Relaxed structures from a DFT study of these cases:
- a Ga vacancy with added 2 H near the interface of pseudomorphic Al0.25Ga0.75N on GaN(0001)
- a Ga vacancy near the interface of pseudomorphic Al0.25Ga0.75N on GaN(0001)

They can include metastable forms and reference structures, such as a clean host or a free molecule. Learned potentials proposed many of the starting structures, and made any amorphous part.

A periodic cell (Al20Ga139H2N160, charge +2, net moment 1 μB), relaxed in r2SCAN:
321
Lattice="12.7344 0 0 0 11.0283 0 0 0 25.7721" pbc="T T T"
N 0 1.84 0.714
N 3.184 1.838 0.67
N 6.367 1.84 0.716
N 9.551 1.838 0.671
N 1.59 4.594 0.715
N 4.777 4.594 0.715
N 7.957 4.594 0.715
N 11.144 4.594 0.716
N 0 7.352 0.67
N 3.184 7.354 0.715
N 6.367 7.352 0.67
N 9.55 7.354 0.715
N 1.593 10.108 0.714
N 4.774 10.108 0.715
N 7.96 10.108 0.716
N 11.141 10.108 0.715
Ga 1.598 0.922 1.337
Ga 4.771 0.922 1.338
Ga 7.965 0.922 1.339
Ga 11.139 0.922 1.338
Ga 0.001 3.676 1.35
Ga 3.184 3.67 1.338
Ga 9.551 3.67 1.339
Ga 1.587 6.436 1.338
Ga 4.781 6.436 1.338
Ga 7.955 6.436 1.339
Ga 11.149 6.436 1.339
Ga 0.001 9.184 1.338
Ga 3.184 9.19 1.349
Ga 6.368 9.184 1.339
Ga 6.368 3.676 1.35
Ga 9.552 9.19 1.35
N 1.591 0.921 3.293
N 4.771 0.92 3.294
N 7.959 0.92 3.295
N 11.139 0.92 3.294
N 3.182 3.675 3.294
N 6.365 3.677 3.302
N 9.549 3.675 3.295
N 12.732 3.677 3.301
N 1.588 6.435 3.294
N 4.775 6.435 3.294
N 7.955 6.435 3.295
N 11.142 6.435 3.294
N 3.182 9.191 3.301
N 6.365 9.188 3.294
N 9.549 9.19 3.302
N 12.732 9.188 3.294
Ga 3.179 1.839 3.935
Ga 6.363 1.838 3.932
Ga 9.547 1.839 3.936
Ga 12.73 1.838 3.932
Ga 1.589 4.596 3.932
Ga 4.771 4.596 3.932
Ga 7.956 4.596 3.933
Ga 11.138 4.596 3.933
Ga 3.18 7.352 3.932
Ga 6.363 7.353 3.936
Ga 9.547 7.352 3.933
Ga 12.73 7.353 3.936
Ga 1.587 10.111 3.932
Ga 4.772 10.11 3.932
Ga 7.954 10.11 3.933
Ga 11.14 10.11 3.932
N 3.182 1.838 5.886
N 6.366 1.838 5.885
N 9.55 1.839 5.888
N 12.733 1.838 5.885
N 1.591 4.596 5.885
N 4.774 4.596 5.886
N 7.958 4.596 5.887
N 11.141 4.596 5.886
N 3.182 7.352 5.885
N 6.366 7.352 5.888
N 9.549 7.352 5.887
N 12.733 7.353 5.887
N 1.59 10.11 5.885
N 4.775 10.11 5.886
N 7.958 10.11 5.886
N 11.142 10.11 5.886
Ga 1.592 0.919 6.525
Ga 4.776 0.919 6.524
Ga 7.959 0.919 6.524
Ga 11.144 0.919 6.525
Ga 0.001 3.676 6.525
Ga 3.183 3.676 6.524
Ga 6.368 3.676 6.525
Ga 9.551 3.677 6.526
Ga 1.592 6.433 6.524
Ga 4.775 6.433 6.525
Ga 7.96 6.433 6.527
Ga 11.143 6.433 6.526
Ga 0.001 9.191 6.525
Ga 3.184 9.191 6.524
Ga 6.368 9.191 6.525
Ga 9.552 9.19 6.525
N 1.589 0.92 8.476
N 4.773 0.92 8.475
N 7.957 0.921 8.475
N 11.141 0.92 8.476
N 3.18 3.677 8.475
N 6.365 3.677 8.479
N 9.548 3.678 8.479
N 12.732 3.677 8.478
N 1.589 6.433 8.475
N 4.773 6.434 8.477
N 7.957 6.434 8.48
N 11.139 6.434 8.478
N 3.18 9.191 8.476
N 6.365 9.191 8.477
N 9.549 9.191 8.48
N 12.732 9.191 8.476
Ga 3.179 1.839 9.113
Ga 6.363 1.837 9.115
Ga 9.548 1.839 9.113
Ga 12.731 1.838 9.116
Ga 1.589 4.596 9.116
Ga 4.769 4.595 9.113
Ga 7.956 4.596 9.117
Ga 11.139 4.596 9.116
Ga 3.178 7.353 9.113
Ga 6.363 7.353 9.113
Ga 9.548 7.352 9.117
Ga 12.731 7.354 9.113
Ga 1.587 10.111 9.116
Ga 4.771 10.112 9.113
Ga 7.956 10.112 9.113
Ga 11.142 10.112 9.115
N 3.18 1.839 11.063
N 6.364 1.834 11.068
N 9.549 1.839 11.064
N 12.733 1.837 11.069
N 1.591 4.597 11.069
N 4.768 4.594 11.065
N 7.958 4.597 11.076
N 11.138 4.597 11.07
N 3.178 7.351 11.066
N 6.365 7.353 11.069
N 9.548 7.351 11.076
N 12.732 7.354 11.064
N 1.588 10.111 11.069
N 4.773 10.113 11.066
N 7.957 10.115 11.066
N 11.145 10.113 11.069
Ga 1.591 0.92 11.709
Ga 4.77 0.921 11.706
Ga 7.959 0.923 11.707
Ga 11.141 0.922 11.708
Ga -0.001 3.676 11.698
Ga 3.179 3.673 11.708
Ga 6.36 3.673 11.693
Ga 9.552 3.673 11.706
Ga 1.588 6.434 11.707
Ga 4.767 6.43 11.694
Ga 7.956 6.435 11.702
Ga 11.146 6.434 11.706
Ga 0 9.19 11.709
Ga 3.181 9.191 11.696
Ga 6.365 9.198 11.694
Ga 9.551 9.197 11.693
N 6.36 3.673 13.642
N 12.73 3.678 13.645
N 3.183 9.189 13.644
N 9.551 9.197 13.642
N 1.62 0.937 13.668
N 4.74 0.936 13.666
N 7.988 0.939 13.668
N 11.111 0.94 13.667
N 3.179 3.639 13.668
N 9.548 3.642 13.668
N 4.797 6.444 13.653
N 1.558 6.45 13.667
N 7.928 6.451 13.688
N 11.172 6.453 13.668
N 0 9.156 13.668
N 6.368 9.165 13.653
Al 6.355 7.358 14.209
Ga 0 1.84 14.283
Al 3.179 1.837 14.27
Ga 6.361 1.833 14.279
Al 9.551 1.837 14.269
Ga 1.588 4.595 14.283
Ga 4.769 4.592 14.279
Ga 7.952 4.587 14.252
Ga 11.142 4.596 14.281
Al 0.002 7.355 14.269
Ga 3.179 7.351 14.278
Ga 9.555 7.361 14.252
Ga 1.592 10.11 14.284
Ga 4.772 10.11 14.277
Ga 7.959 10.113 14.279
Ga 11.147 10.116 14.28
N 6.173 7.463 16.096
N 3.18 1.835 16.166
N 9.552 1.837 16.166
N 0.002 1.878 16.24
N 6.358 1.857 16.239
N 7.91 4.472 16.22
N 1.556 4.578 16.24
N 4.798 4.568 16.241
N 11.17 4.58 16.242
N 0.003 7.356 16.165
N 3.177 7.384 16.238
N 9.634 7.455 16.219
N 1.626 10.091 16.241
N 4.742 10.091 16.238
N 7.995 10.099 16.241
N 11.126 10.106 16.239
H 7.873 5.429 16.569
H 8.787 7.009 16.569
Ga 1.595 0.92 16.848
Ga 4.758 0.92 16.85
Ga 11.147 0.93 16.848
Al 0.003 3.675 16.844
Ga 3.168 3.661 16.85
Ga 1.581 6.432 16.849
Ga 0.007 9.188 16.849
Al 3.183 9.187 16.844
Ga 7.964 0.931 16.851
Al 6.32 3.634 16.856
Ga 9.579 3.648 16.86
Ga 4.744 6.403 16.87
Ga 11.183 6.425 16.86
Ga 6.378 9.23 16.871
Al 9.568 9.251 16.856
N 6.358 3.669 18.738
N 12.731 3.678 18.735
N 3.183 9.188 18.735
N 9.553 9.2 18.738
N 1.623 0.938 18.804
N 4.738 0.938 18.804
N 7.991 0.939 18.806
N 11.111 0.94 18.804
N 3.18 3.638 18.805
N 9.554 3.633 18.806
N 4.799 6.447 18.81
N 1.557 6.45 18.803
N 11.182 6.452 18.806
N 0.001 9.152 18.805
N 6.366 9.162 18.81
N 7.931 6.449 19.034
Ga 0.002 1.847 19.414
Al 3.179 1.838 19.413
Ga 6.362 1.833 19.42
Al 9.554 1.83 19.416
Ga 7.951 4.54 19.425
Ga 1.583 4.591 19.415
Ga 4.773 4.585 19.424
Ga 11.152 4.59 19.421
Al 0.008 7.356 19.415
Ga 3.171 7.361 19.418
Al 6.317 7.38 19.422
Ga 9.595 7.386 19.425
Ga 1.597 10.108 19.413
Ga 4.758 10.113 19.418
Ga 7.967 10.111 19.425
Ga 11.148 10.115 19.418
N 3.183 1.837 21.3
N 9.551 1.837 21.301
N 0.001 7.352 21.301
N 6.361 7.355 21.306
N 0 1.877 21.369
N 6.365 1.873 21.372
N 1.558 4.576 21.37
N 4.806 4.574 21.374
N 7.925 4.569 21.379
N 11.175 4.576 21.372
N 3.183 7.389 21.371
N 9.557 7.394 21.379
N 1.625 10.09 21.369
N 4.742 10.09 21.371
N 7.992 10.092 21.375
N 11.111 10.092 21.371
Ga 1.597 0.922 21.975
Ga 4.765 0.923 21.979
Ga 7.966 0.925 21.98
Ga 11.139 0.924 21.978
Al 0.001 3.675 21.977
Ga 3.179 3.666 21.978
Al 6.36 3.67 21.983
Ga 9.557 3.664 21.982
Ga 1.584 6.435 21.978
Ga 4.774 6.432 21.982
Ga 7.953 6.437 21.976
Ga 11.157 6.434 21.982
Ga 0.002 9.183 21.977
Al 3.182 9.19 21.978
Ga 6.367 9.191 21.982
Al 9.553 9.198 21.982
N 1.625 0.939 23.931
N 4.739 0.939 23.933
N 7.993 0.939 23.934
N 11.107 0.939 23.933
N 3.182 3.636 23.933
N 9.55 3.636 23.934
N -0.001 3.676 23.869
N 6.366 3.675 23.872
N 1.556 6.453 23.932
N 4.809 6.453 23.933
N 7.924 6.453 23.929
N 11.177 6.453 23.934
N -0.001 9.15 23.932
N 3.183 9.19 23.869
N 6.366 9.15 23.933
N 9.55 9.191 23.871
Ga -0.001 1.842 24.533
Al 3.182 1.838 24.542
Ga 6.365 1.841 24.535
Al 9.55 1.837 24.544
Ga 1.587 4.593 24.534
Ga 4.777 4.592 24.535
Ga 7.954 4.593 24.534
Ga 11.147 4.592 24.535
Al 0 7.353 24.543
Ga 3.181 7.357 24.534
Al 6.366 7.352 24.543
Ga 9.55 7.356 24.534
Ga 1.595 10.107 24.533
Ga 4.769 10.107 24.534
Ga 7.962 10.108 24.535
Ga 11.14 10.108 24.534

A periodic cell (Al20Ga139H2N160, charge +1, net moment 2 μB), relaxed in r2SCAN:
321
Lattice="12.7344 0 0 0 11.0283 0 0 0 25.7721" pbc="T T T"
N -0.001 1.84 0.716
N 3.183 1.838 0.671
N 6.366 1.84 0.716
N 9.55 1.839 0.671
N 1.589 4.594 0.717
N 4.776 4.594 0.716
N 7.956 4.595 0.716
N 11.143 4.594 0.717
N -0.001 7.353 0.671
N 3.183 7.354 0.717
N 6.367 7.352 0.67
N 9.549 7.354 0.716
N 1.592 10.108 0.716
N 4.773 10.108 0.716
N 7.96 10.108 0.717
N 11.14 10.109 0.716
Ga 1.596 0.922 1.343
Ga 4.769 0.922 1.344
Ga 7.963 0.923 1.344
Ga 11.136 0.922 1.343
Ga 3.182 3.67 1.343
Ga 9.549 3.67 1.344
Ga 1.585 6.436 1.344
Ga 4.779 6.437 1.344
Ga 7.953 6.436 1.344
Ga 11.146 6.437 1.344
Ga -0.001 9.185 1.344
Ga 6.366 9.184 1.344
Ga -0.001 3.676 1.355
Ga 6.366 3.676 1.355
Ga 3.182 9.191 1.355
Ga 9.55 9.19 1.355
N 1.592 0.92 3.296
N 4.772 0.92 3.297
N 7.959 0.92 3.297
N 11.139 0.92 3.297
N 3.182 3.674 3.297
N 6.366 3.676 3.304
N 9.549 3.674 3.297
N 12.733 3.676 3.304
N 1.588 6.435 3.297
N 4.776 6.434 3.297
N 7.956 6.434 3.297
N 11.143 6.434 3.297
N 3.182 9.19 3.304
N 6.366 9.188 3.297
N 9.549 9.19 3.304
N 12.733 9.188 3.297
Ga 3.182 1.838 3.937
Ga 6.366 1.837 3.934
Ga 9.55 1.838 3.937
Ga 12.733 1.837 3.933
Ga 1.591 4.596 3.933
Ga 4.773 4.596 3.934
Ga 7.959 4.596 3.935
Ga 11.14 4.596 3.934
Ga 3.182 7.351 3.934
Ga 6.366 7.352 3.938
Ga 9.549 7.351 3.935
Ga 12.733 7.352 3.937
Ga 1.59 10.11 3.933
Ga 4.775 10.11 3.934
Ga 7.957 10.11 3.934
Ga 11.142 10.11 3.934
N 3.182 1.838 5.89
N 6.366 1.838 5.889
N 9.549 1.838 5.891
N 12.733 1.838 5.888
N 1.591 4.595 5.888
N 4.774 4.595 5.889
N 7.958 4.596 5.89
N 11.141 4.596 5.889
N 3.182 7.352 5.889
N 6.366 7.352 5.892
N 9.549 7.352 5.89
N 12.733 7.352 5.891
N 1.59 10.11 5.888
N 4.775 10.109 5.889
N 7.957 10.109 5.89
N 11.141 10.109 5.889
Ga 1.59 0.919 6.522
Ga 4.774 0.919 6.522
Ga 7.957 0.919 6.522
Ga 11.142 0.919 6.522
Ga -0.001 3.676 6.521
Ga 3.182 3.676 6.521
Ga 6.366 3.676 6.523
Ga 9.549 3.676 6.523
Ga 1.591 6.433 6.522
Ga 4.774 6.433 6.523
Ga 7.958 6.433 6.524
Ga 11.141 6.433 6.523
Ga 3.182 9.19 6.522
Ga 6.366 9.191 6.524
Ga 9.549 9.19 6.523
Ga 12.733 9.191 6.522
N 1.59 0.919 8.478
N 4.773 0.919 8.479
N 7.957 0.918 8.479
N 11.141 0.919 8.479
N -0.001 3.676 8.48
N 3.181 3.676 8.477
N 6.366 3.676 8.482
N 9.549 3.676 8.48
N 1.59 6.433 8.478
N 4.774 6.434 8.48
N 7.957 6.433 8.482
N 11.14 6.434 8.48
N 3.182 9.191 8.48
N 6.365 9.19 8.481
N 9.549 9.19 8.483
N 12.733 9.191 8.479
Ga -0.001 1.837 9.111
Ga 3.181 1.838 9.108
Ga 6.365 1.835 9.109
Ga 9.55 1.837 9.107
Ga 1.591 4.595 9.11
Ga 4.771 4.595 9.108
Ga 7.959 4.595 9.11
Ga 11.142 4.596 9.108
Ga -0.001 7.353 9.107
Ga 3.181 7.352 9.109
Ga 6.365 7.352 9.11
Ga 9.55 7.351 9.112
Ga 1.589 10.11 9.111
Ga 4.774 10.11 9.11
Ga 7.957 10.11 9.111
Ga 11.143 10.11 9.111
N -0.001 1.835 11.07
N 3.181 1.838 11.065
N 6.365 1.833 11.069
N 9.55 1.836 11.064
N 1.593 4.596 11.069
N 4.769 4.595 11.067
N 7.96 4.596 11.074
N 11.142 4.596 11.068
N 9.55 7.349 11.076
N 0 7.353 11.064
N 3.181 7.35 11.069
N 6.365 7.351 11.072
N 1.588 10.111 11.07
N 4.775 10.11 11.07
N 7.955 10.111 11.072
N 11.144 10.111 11.071
Ga 1.591 0.919 11.703
Ga 4.77 0.919 11.702
Ga 7.959 0.921 11.703
Ga 11.141 0.92 11.703
Ga 0.001 3.675 11.691
Ga 3.18 3.673 11.702
Ga 6.36 3.673 11.683
Ga 9.555 3.671 11.693
Ga 1.589 6.433 11.701
Ga 4.769 6.431 11.697
Ga 7.956 6.433 11.696
Ga 11.148 6.432 11.698
Ga 0 9.189 11.703
Ga 3.18 9.19 11.691
Ga 6.364 9.193 11.699
Ga 9.55 9.194 11.69
N -0.001 3.676 13.643
N 6.358 3.674 13.635
N 3.181 9.19 13.643
N 9.55 9.192 13.645
N 1.621 0.937 13.667
N 4.741 0.936 13.667
N 7.988 0.937 13.67
N 11.111 0.937 13.667
N 3.181 3.639 13.668
N 9.556 3.639 13.658
N 1.559 6.449 13.664
N 4.799 6.448 13.662
N 7.928 6.452 13.685
N 11.177 6.45 13.665
N -0.001 9.155 13.667
N 6.365 9.156 13.667
Ga 7.958 4.59 14.235
Al 6.354 7.353 14.232
Ga 9.559 7.354 14.249
Ga 0 1.838 14.279
Al 3.179 1.837 14.267
Ga 6.362 1.836 14.275
Al 9.551 1.837 14.263
Ga 1.59 4.595 14.278
Ga 4.769 4.593 14.275
Ga 11.146 4.594 14.273
Al 0.005 7.354 14.263
Ga 3.176 7.353 14.274
Ga 1.59 10.111 14.28
Ga 4.769 10.111 14.276
Ga 7.957 10.11 14.277
Ga 11.146 10.112 14.277
N 6.278 7.385 16.144
N 3.179 1.837 16.164
N 9.554 1.83 16.164
N 0.002 1.875 16.239
N 6.356 1.858 16.238
N 7.927 4.339 16.166
N 1.559 4.58 16.239
N 4.794 4.577 16.241
N 11.182 4.579 16.239
N 0.012 7.358 16.16
N 3.173 7.391 16.236
N 9.648 7.431 16.22
N 1.622 10.094 16.239
N 4.74 10.087 16.238
N 7.989 10.09 16.242
N 11.117 10.096 16.238
H 7.067 6.862 16.518
H 8.86 6.89 16.572
Ga 1.595 0.921 16.846
Ga 4.751 0.913 16.847
Ga 7.962 0.926 16.848
Ga 11.15 0.922 16.848
Al 0.009 3.672 16.842
Ga 3.169 3.663 16.848
Ga 1.586 6.436 16.845
Ga 0.006 9.187 16.847
Al 3.176 9.191 16.842
Al 6.307 3.643 16.864
Ga 9.599 3.652 16.866
Ga 4.726 6.42 16.859
Ga 11.206 6.423 16.856
Ga 6.362 9.217 16.859
Al 9.559 9.232 16.855
N 6.356 3.673 18.74
N 12.733 3.677 18.733
N 3.18 9.19 18.733
N 9.551 9.197 18.737
N 1.623 0.939 18.803
N 4.737 0.939 18.802
N 7.99 0.939 18.803
N 11.111 0.939 18.802
N 3.181 3.639 18.803
N 9.558 3.634 18.807
N 1.557 6.451 18.802
N 4.796 6.452 18.804
N 11.184 6.451 18.804
N -0.001 9.152 18.803
N 6.362 9.159 18.803
N 7.928 6.454 19.031
Ga 0.002 1.846 19.415
Al 3.179 1.839 19.413
Ga 6.361 1.834 19.419
Al 9.554 1.829 19.416
Ga 7.953 4.545 19.416
Ga 1.584 4.592 19.416
Ga 4.771 4.592 19.424
Ga 11.156 4.591 19.424
Al 0.009 7.356 19.416
Ga 3.169 7.364 19.419
Al 6.313 7.381 19.428
Ga 9.595 7.383 19.425
Ga 1.596 10.11 19.414
Ga 4.756 10.113 19.418
Ga 7.963 10.109 19.421
Ga 11.146 10.113 19.418
N 3.182 1.839 21.299
N 9.55 1.838 21.299
N 0 7.353 21.3
N 6.36 7.356 21.309
N -0.001 1.877 21.368
N 6.365 1.875 21.369
N 1.557 4.577 21.369
N 4.805 4.577 21.372
N 7.925 4.571 21.372
N 11.176 4.577 21.372
N 3.181 7.391 21.37
N 9.556 7.393 21.377
N 1.624 10.091 21.368
N 4.74 10.091 21.369
N 7.991 10.092 21.37
N 11.11 10.092 21.369
Ga 1.597 0.923 21.98
Ga 4.764 0.924 21.982
Ga 7.965 0.926 21.982
Ga 11.138 0.924 21.981
Al 0.001 3.675 21.981
Ga 3.178 3.667 21.982
Al 6.36 3.672 21.983
Ga 9.556 3.665 21.984
Ga 1.584 6.436 21.982
Ga 4.771 6.433 21.987
Ga 7.952 6.437 21.98
Ga 11.157 6.435 21.987
Ga 0.001 9.184 21.981
Al 3.181 9.191 21.981
Ga 6.365 9.193 21.986
Al 9.552 9.199 21.984
N 1.625 0.94 23.931
N 4.739 0.939 23.932
N 7.993 0.94 23.932
N 11.107 0.94 23.931
N 3.182 3.636 23.932
N 9.55 3.636 23.932
N -0.001 3.676 23.869
N 6.366 3.676 23.869
N 1.556 6.453 23.933
N 4.808 6.453 23.934
N 7.923 6.453 23.929
N 11.177 6.454 23.934
N -0.001 9.15 23.932
N 3.182 9.191 23.869
N 6.366 9.151 23.933
N 9.55 9.191 23.87
Ga -0.001 1.843 24.54
Al 3.182 1.838 24.548
Ga 6.366 1.842 24.541
Al 9.55 1.837 24.549
Ga 1.587 4.593 24.541
Ga 4.777 4.592 24.541
Ga 7.954 4.593 24.541
Ga 11.147 4.592 24.541
Al 0 7.354 24.549
Ga 3.181 7.358 24.541
Al 6.366 7.352 24.548
Ga 9.55 7.357 24.541
Ga 1.595 10.108 24.54
Ga 4.768 10.108 24.541
Ga 7.962 10.108 24.542
Ga 11.139 10.108 24.541

A periodic cell (Al20Ga139H2N160, charge -1), relaxed in r2SCAN:
321
Lattice="12.7344 0 0 0 11.0283 0 0 0 25.7721" pbc="T T T"
N 3.18 1.837 0.666
N 6.364 1.839 0.711
N 9.548 1.837 0.666
N 12.731 1.839 0.712
N 1.587 4.593 0.712
N 4.774 4.593 0.711
N 7.954 4.593 0.71
N 11.141 4.594 0.711
N 3.18 7.353 0.711
N 6.364 7.351 0.665
N 9.547 7.353 0.711
N 12.731 7.351 0.666
N 1.59 10.107 0.711
N 4.77 10.107 0.711
N 7.958 10.107 0.711
N 11.138 10.107 0.711
Ga 1.594 0.921 1.336
Ga 4.767 0.921 1.335
Ga 7.961 0.921 1.335
Ga 11.134 0.921 1.335
Ga 3.18 3.67 1.335
Ga 6.364 3.675 1.346
Ga 9.548 3.67 1.335
Ga 12.731 3.675 1.347
Ga 1.583 6.435 1.335
Ga 4.777 6.435 1.335
Ga 7.95 6.435 1.335
Ga 11.144 6.435 1.335
Ga 3.18 9.189 1.347
Ga 6.364 9.184 1.334
Ga 9.547 9.189 1.347
Ga 12.731 9.183 1.336
N 1.592 0.92 3.292
N 4.771 0.92 3.291
N 7.959 0.92 3.291
N 11.139 0.92 3.291
N 3.182 3.674 3.291
N 6.365 3.676 3.298
N 9.549 3.674 3.291
N 12.733 3.676 3.299
N 1.588 6.434 3.291
N 4.775 6.434 3.291
N 7.955 6.434 3.29
N 11.143 6.434 3.291
N 3.182 9.19 3.299
N 6.365 9.188 3.291
N 9.549 9.19 3.299
N 12.732 9.188 3.292
Ga 3.182 1.838 3.935
Ga 6.365 1.837 3.93
Ga 9.549 1.838 3.934
Ga 12.733 1.837 3.931
Ga 1.591 4.596 3.931
Ga 4.773 4.596 3.93
Ga 7.958 4.596 3.93
Ga 11.14 4.596 3.931
Ga 3.182 7.352 3.93
Ga 6.365 7.352 3.933
Ga 9.549 7.351 3.93
Ga 12.733 7.352 3.935
Ga 1.59 10.11 3.931
Ga 4.775 10.11 3.93
Ga 7.957 10.11 3.93
Ga 11.142 10.11 3.931
N 0 1.839 5.885
N 3.184 1.839 5.886
N 6.367 1.839 5.883
N 9.551 1.839 5.885
N 1.592 4.596 5.884
N 4.775 4.596 5.883
N 7.959 4.596 5.883
N 11.142 4.596 5.884
N 0 7.353 5.886
N 3.184 7.353 5.883
N 6.367 7.353 5.884
N 9.551 7.353 5.883
N 1.592 10.111 5.884
N 4.776 10.111 5.883
N 7.959 10.111 5.883
N 11.143 10.111 5.885
Ga 1.592 0.92 6.527
Ga 4.776 0.92 6.526
Ga 7.958 0.92 6.525
Ga 11.143 0.92 6.526
Ga 0 3.677 6.526
Ga 3.184 3.678 6.526
Ga 6.367 3.677 6.525
Ga 9.55 3.678 6.525
Ga 1.593 6.434 6.526
Ga 4.775 6.434 6.525
Ga 7.959 6.434 6.525
Ga 11.142 6.434 6.526
Ga 0 9.192 6.526
Ga 3.184 9.191 6.526
Ga 6.367 9.192 6.525
Ga 9.55 9.191 6.526
N 1.593 0.92 8.478
N 4.777 0.921 8.476
N 7.959 0.923 8.474
N 11.144 0.922 8.476
N 0.002 3.678 8.478
N 3.185 3.678 8.476
N 6.368 3.678 8.476
N 9.552 3.678 8.474
N 1.594 6.435 8.476
N 4.777 6.435 8.474
N 7.961 6.435 8.473
N 11.144 6.435 8.476
N 0.002 9.193 8.476
N 3.185 9.192 8.478
N 6.368 9.193 8.474
N 9.552 9.193 8.478
Ga 0.002 1.839 9.121
Ga 3.186 1.84 9.12
Ga 6.369 1.84 9.123
Ga 9.551 1.841 9.12
Ga 1.595 4.598 9.122
Ga 4.777 4.598 9.121
Ga 7.961 4.598 9.121
Ga 11.142 4.596 9.12
Ga 0.003 7.354 9.117
Ga 3.187 7.353 9.122
Ga 6.369 7.354 9.119
Ga 9.55 7.352 9.121
Ga 1.594 10.111 9.122
Ga 4.779 10.112 9.122
Ga 7.958 10.114 9.119
Ga 11.146 10.113 9.119
N 0.003 1.838 11.072
N 3.187 1.841 11.067
N 6.369 1.84 11.071
N 9.552 1.842 11.065
N 1.598 4.599 11.072
N 4.776 4.599 11.067
N 7.963 4.6 11.066
N 11.143 4.597 11.067
N 0.006 7.355 11.064
N 3.188 7.352 11.07
N 6.37 7.355 11.061
N 9.553 7.353 11.071
N 1.594 10.112 11.073
N 4.78 10.114 11.07
N 7.958 10.117 11.066
N 11.15 10.115 11.069
Ga 1.597 0.922 11.718
Ga 4.779 0.922 11.723
Ga 7.961 0.926 11.722
Ga 11.141 0.925 11.717
Ga 0.002 3.68 11.706
Ga 3.19 3.678 11.72
Ga 6.372 3.683 11.716
Ga 9.548 3.681 11.726
Ga 1.597 6.437 11.719
Ga 4.784 6.436 11.723
Ga 7.954 6.433 11.728
Ga 11.149 6.434 11.708
Ga 0.003 9.191 11.716
Ga 3.191 9.191 11.711
Ga 6.371 9.189 11.721
Ga 9.551 9.198 11.697
N 0.004 3.678 13.648
N 6.37 3.686 13.645
N 9.555 9.204 13.637
N 1.625 0.937 13.673
N 4.746 0.94 13.674
N 7.991 0.946 13.674
N 11.114 0.941 13.671
N 3.185 3.642 13.673
N 9.556 3.646 13.667
N 1.567 6.453 13.673
N 4.813 6.45 13.665
N 7.934 6.458 13.67
N 11.184 6.452 13.66
N 0.003 9.156 13.672
N 3.19 9.19 13.652
N 6.374 9.163 13.663
Ga 9.551 7.357 14.243
Ga 0.002 1.841 14.291
Al 3.188 1.841 14.282
Al 9.551 1.85 14.287
Ga 6.369 1.857 14.303
Ga 1.596 4.597 14.293
Ga 4.787 4.601 14.3
Ga 11.138 4.593 14.29
Ga 3.202 7.35 14.306
Al 0.006 7.351 14.276
Al 6.377 7.356 14.338
Ga 1.6 10.107 14.293
Ga 4.787 10.108 14.306
Ga 7.955 10.115 14.293
Ga 11.144 10.114 14.289
Ga 7.959 4.614 14.374
N 3.174 1.847 16.174
N 9.57 1.815 16.176
N 0.003 1.87 16.247
N 7.938 4.485 16.248
N 1.557 4.574 16.248
N 11.179 4.568 16.245
N 12.729 7.347 16.17
N 6.298 7.415 16.157
N 9.628 7.439 16.197
N 1.618 10.09 16.249
N 7.984 10.104 16.247
N 11.117 10.087 16.246
N 6.347 1.865 16.255
N 4.804 4.577 16.251
N 3.165 7.382 16.255
N 4.726 10.114 16.255
H 8.766 6.928 16.415
Ga 1.6 0.922 16.847
Ga 4.761 0.926 16.849
Ga 7.958 0.936 16.84
Ga 11.139 0.919 16.847
Ga 3.192 3.679 16.847
Al 6.399 3.699 16.835
Ga 9.514 3.68 16.837
Al 12.732 3.672 16.843
Ga 1.588 6.435 16.846
Ga 11.159 6.413 16.843
Ga 4.839 6.457 16.832
Ga 6.359 9.149 16.837
Ga 0 9.176 16.846
Al 3.187 9.183 16.841
Al 9.539 9.223 16.843
H 7.836 6.362 17.874
N 6.356 3.669 18.747
N 12.73 3.672 18.74
N 3.176 9.187 18.74
N 9.543 9.19 18.735
N 1.62 0.935 18.81
N 4.731 0.939 18.815
N 7.988 0.939 18.809
N 11.11 0.93 18.811
N 3.177 3.637 18.811
N 9.555 3.627 18.817
N 1.548 6.447 18.81
N 4.795 6.449 18.815
N 11.169 6.447 18.803
N 12.729 9.147 18.808
N 6.357 9.161 18.818
N 7.909 6.44 18.896
Al 3.178 1.839 19.408
Ga 6.358 1.842 19.403
Al 9.549 1.832 19.404
Ga 12.731 1.841 19.408
Ga 1.582 4.589 19.407
Ga 4.777 4.593 19.403
Ga 7.949 4.551 19.408
Ga 11.14 4.583 19.406
Al 12.729 7.347 19.406
Ga 3.176 7.353 19.4
Al 6.33 7.368 19.411
Ga 9.557 7.363 19.401
Ga 1.594 10.103 19.406
Ga 4.762 10.109 19.404
Ga 7.951 10.108 19.404
Ga 11.134 10.102 19.407
N 3.176 1.837 21.303
N 9.547 1.833 21.301
N 12.726 7.349 21.299
N 6.359 7.352 21.305
N 6.362 1.872 21.372
N 12.729 1.874 21.372
N 1.553 4.574 21.371
N 4.802 4.574 21.373
N 7.921 4.569 21.375
N 11.171 4.574 21.371
N 3.175 7.389 21.37
N 9.543 7.387 21.363
N 1.617 10.088 21.37
N 4.734 10.089 21.372
N 7.987 10.088 21.371
N 11.104 10.085 21.37
Ga 1.593 0.92 21.969
Ga 4.763 0.921 21.968
Ga 7.96 0.92 21.968
Ga 11.131 0.919 21.968
Ga 3.179 3.668 21.969
Al 6.361 3.672 21.97
Ga 9.546 3.664 21.968
Al 12.729 3.674 21.971
Ga 1.579 6.435 21.967
Ga 4.773 6.434 21.968
Ga 7.944 6.431 21.967
Ga 11.141 6.434 21.968
Al 3.177 9.188 21.969
Ga 6.36 9.184 21.968
Al 9.543 9.187 21.969
Ga 12.729 9.18 21.968
N 1.622 0.937 23.93
N 4.735 0.938 23.93
N 7.99 0.938 23.93
N 11.104 0.936 23.93
N 3.178 3.634 23.93
N 9.547 3.633 23.93
N 6.362 3.674 23.868
N 12.73 3.674 23.867
N 1.551 6.451 23.929
N 4.804 6.452 23.93
N 7.919 6.451 23.928
N 11.172 6.452 23.928
N 6.362 9.149 23.93
N 12.729 9.148 23.929
N 3.178 9.188 23.866
N 9.546 9.187 23.865
Al 3.179 1.837 24.538
Ga 6.363 1.84 24.528
Al 9.547 1.836 24.538
Ga 12.73 1.84 24.529
Ga 1.584 4.591 24.529
Ga 4.774 4.592 24.528
Ga 7.951 4.59 24.527
Ga 11.142 4.591 24.528
Ga 3.178 7.355 24.528
Al 6.362 7.351 24.536
Ga 9.546 7.354 24.528
Al 12.729 7.35 24.537
Ga 1.591 10.105 24.528
Ga 4.767 10.106 24.528
Ga 7.958 10.106 24.527
Ga 11.134 10.104 24.528
